Ag2SnSe3 (space group Cmc2_1) | DFT-HSE06 | effective mass of electrons: 0.10 m_0
Ca2PtSi (space group R3m), platinum-site gold, sublattice concentration 1/7 | HSEsol | electronic density of states near the Fermi level (within about 0.4 eV): 0.497 states/eV per atom
MgPt5As (space group P4/mmm), magnesium-site lithium, sublattice concentration 1/4 | rSCAN | electronic density of states near the Fermi level (within about 0.4 eV): 0.461 states/eV per atom
TeAsCl (space group P6_3mc), 2D slab, 5-layer slab | r2SCAN+D3(BJ) (remark: doubtful) | WF: 7.27 eV
In3AlSb4 (space group P-1) | DFT-r2SCAN | cell length a: 4.221 Å | b-axis length: 7.279 Å | unit cell dimension c: 7.436 Å
Ni2GaGe2 (space group Pmmn), (100) surface, 6.0 Å film | DFT-PBEsol | WF: 4.76 eV
PdAg3 (space group P6_3/mmc), (10-11) surface, film thickness 10.1 Å | optB86b-vdW | WF: 4.69 eV
litharge (lead monoxide) | MVS | calculated maximum gap around the Fermi energy: 1.450 eV | calculated HOMO-LUMO gap: 1.450 eV [lab value: band gap = 1.9 eV (litharge (α, tetragonal))]
Cs2La2SSe3 (space group P3m1), selenium-site bismuth (site 3 of 3), sublattice concentration 1/12 | DFT-r2SCAN | calculated maximum gap around the Fermi energy: 1.304 eV | calculated HOMO-LUMO gap: 0.000 eV
A15 V3Pd (space group Pm-3n), palladium-site arsenic, sublattice concentration 1/8 | DFT-PBEsol | electronic density of states near the Fermi level (within about 0.4 eV): 1.190 states/eV per atom
Co2AgCu (space group R3m), (11-20) surface, 7.8 Å film | HSE12s (remark: doubtful: the run may have ended in a false, metastable or unconverged electronic or spin state) | WF: 4.16 eV
Y2Rh3Sn5 (space group P2_1), tin-site aluminum (site 5 of 5), sublattice concentration 1/20 | r2SCAN+D3(BJ) | electronic density of states near the Fermi level (within about 0.4 eV): 0.418 states/eV per atom